Computed values

Crystal; Space group; Theory; Volume [Å³ per atom]
GeSnV; P3212; GGA-PBEsol; 17